Simulation summary

crystal & space group & method & inverse screening length [Å⁻¹] \\
\hline
orthorhombic CuSbS2 & Pnma, no. 62 & a fit to the RPA's screening (on r2SCAN's bands) & 1.28 \\
rhombohedral NaLuMgSe3 & R3m, no. 160 & a fit to the RPA's screening (on r2SCAN's bands) & 1.19 \\
Cs2TeBr6 & P-3m1 & a fit to the RPA's screening (on r2SCAN's bands) & 1.16 \\
rhombohedral AlSiSe3 & R-3, no. 148 & a fit to the RPA's screening (on r2SCAN's bands) & 1.23 \\
HfZrO4 & I-4m2 & a fit to the RPA's screening (on r2SCAN's bands) & 1.38 \\
BaB2Se6 & Cmce & a fit to the RPA's screening (on r2SCAN's bands) & 1.20 \\
rhombohedral Fr3AlCl6 & R-3c, no. 167 & a fit to the RPA's screening (on r2SCAN's bands) & 1.22 \\
cubic BPO4 & P-43n, no. 218 & a fit to the RPA's screening (on r2SCAN's bands) & 1.37 \\
orthorhombic CaSnO3 & Pnma, no. 62 & a fit to the RPA's screening (on r2SCAN's bands) & 1.44 \\
cubic KMgH3 & Pm-3m, no. 221 & a fit to the RPA's screening (on r2SCAN's bands) & 1.22 \\
triclinic Tl2GeS3 & P-1, no. 2 & a fit to the RPA's screening (on r2SCAN's bands) & 1.20 \\
rhombohedral Ag2TiBr6 & R-3, no. 148 & a fit to the RPA's screening (on r2SCAN's bands) & 1.21 \\
tetragonal LiBF4 & I41/amd, no. 141 & a fit to the RPA's screening (on r2SCAN's bands) & 1.55 \\
tetragonal (NH4)2S4 & I-42d, no. 122 & a fit to the RPA's screening (on r2SCAN's bands) & 1.19 \\
InAl4P5 & Pna21 & a fit to the RPA's screening (on r2SCAN's bands) & 1.20 \\
rhombohedral NO2 & R3m, no. 160 & a fit to the RPA's screening (on r2SCAN's bands) & 1.21 \\